## bare Pnma-NiSi(010) (shortest cell edge along b), surface Ni atom (bonded to 4 Si, and to C and Pt of the adsorbate; 0.3 Å above the adsorbate-free surface's top heavy atom) beside reacted Pt(MeCp)Me3 (split into C2H6Pt (on Ni and Si), C6H7 (on Ni and Si) and CH3 (on Si)), θ = 0.89 nm⁻²
RPBE ΔSCF on r²SCAN+rVV10 geometries results
remark: its lab check passed, but had no case like this; the thin slab distorts; the surface is metastable, as it has a lower form; other products may be lower
binding energy offset of the nickel 2p3/2 photoemission peak from the substrate's own peak: -0.84 eV